Calculated properties

SnS2 (space group #164), 1T polytype, in tension along [2-1-10], other stresses relaxed by r2SCAN+rVV10 (remark: past the first instability in r2SCAN+rVV10) => min. phonon freq. (17.5% tensile strain, small-supercell q-points, excl. Γ acoustic modes, imaginary if < 0) -0.71 THz, min. phonon freq. (20% tensile strain, small-supercell q-points, excl. Γ acoustic modes, imaginary if < 0) -2.34 THz, min. phonon freq. (22.5% tensile strain, small-supercell q-points, excl. Γ acoustic modes, imaginary if < 0) -3.13 THz
NbAl3 (space group I4/mmm), D022 structure, in tension along [101], other stresses relaxed by DFT-PBEsol (remark: not checked against measurements) => engineering strain corresponding to the ideal tensile strength 16.5 %
product complex of the gas-phase protolysis Ta(N(CH3)2)5 + CH3OH → Ta(N(CH3)2)4(CH3O) + HN(CH3)2, singlet by PW6B95-D3(BJ)//ωB97X-D3(BJ) (remark: not checked against measurements) => relative enthalpy at 298 K (vs. separated reactants) -112.2 kJ mol⁻¹
reaction Ni(iPr-dad)2* → Ni(CH3CH(CH3)NCHCHNC(CH3)CH3)(iPr-dad)* + H* on Al/Ni-terminated NiAl(110) precovered with 21.9 Ni per nm², 1.64 nm² cell, iPr-dad: 1,4-diisopropyl-1,4-diazabutadiene by optB88-vdW//rev-vdW-DF2 (remark: the same calculation in rev-vdW-DF2 missed its lab check on clean surfaces' barriers; it binds differently on the clean surface) => transition-state energy relative to that on the clean surface, both referenced to the gas phase -1.41 eV
(101)-oriented α-cristobalite SiO2 with 4.9 single surface silanol groups per square nanometer, etch step (*O)3Si(CH3) + CF3(g) → (*O)3Si(CH2•) + CHF3(g) (CF3• taking H), 1.63 nm² cell by transition-state theory on HSE06-D3(BJ)//r2SCAN+rVV10 with a CCSD(T) cluster correction (remark: this method missed its lab check on barriers; a barrierless path may exist; semilocal DFT tends to lower or remove radicals' barriers) => log10 of the rate of passage through the TS in s⁻¹ per free site from the gas-phase reactant at 1 Torr and 25 °C -5.1, log10 of the rate of passage through the TS in s⁻¹ per free site from the gas-phase reactant at 1 Torr and 250 °C -2.1, log10 of the rate of passage through the TS in s⁻¹ per free site from the gas-phase reactant at 1 Torr and 600 °C -0.3, log₁₀ of the surface reaction rate constant k (s⁻¹) from the adsorbed state at 25 °C 2.4, log₁₀ of the surface reaction rate constant k (s⁻¹) from the adsorbed state at 250 °C 6.3
Langmuir–Hinshelwood step Ru(CH2CHCHCH2)(CO)3* + O* → Ru(CH2CHCHCH2)(CO)2* + CO2* on the (0001) surface of Ru precovered with 10.1 O per nm², 1.59 nm² cell by harmonic transition-state theory on r2SCAN+rVV10//rev-vdW-DF2 (remark: the same calculation in rev-vdW-DF2 missed its lab check on clean surfaces' barriers; a ligand is bound by another atom than usual; the barrier may be too high, as the path starts above the reactants' lowest state; the barrier may be too low, as DFT didn't follow the whole path; a lower path may have been missed; may be too fast, as any rise to the separated fragments isn't counted) => 200 °C forward rate constant per site at unit coverages, log10(k/s⁻¹) -9.5, 300 °C forward rate constant per site at unit coverages, log10(k/s⁻¹) -5.1, 400 °C forward rate constant per site at unit coverages, log10(k/s⁻¹) -2.0
4H-SiC, P(Si)–Ti(Si) center, 4H polytype, charge 0, spin 1/2, on the quasi-cubic site of Si and the quasi-cubic site of Si, about C1 symmetry, nucleus: Si with 4 C at 1.84 to 1.89 Å, 3.09 Å from the atom with the most spin by DFT-HSE06 => spin density integrated over the atom's Voronoi cell 0.009 electrons, atomic s spin population ρs (PAW sphere) 0.003 electrons, local p-channel spin population (PAW-sphere projection) 0.005 electrons
Ge interface diffusion at the Cu(111) ∥ TaN(0001) CSL interface (WC-type TaN, Ta termination), matched at 4:3 surface cells, rotated by 30°, TaN strained by -0.6% and -0.6% by DFT-r2SCAN (remark: this method missed its lab check; an idealized interface) => energy of substitutional Ge above the most favourable Ge configuration there 0.00 eV, energy of the Ge_Cu–v_Cu pair above the most favourable Ge configuration there 0.33 eV, E(Ge interstitial or interstitialcy) − E(most stable Ge state there) 0.86 eV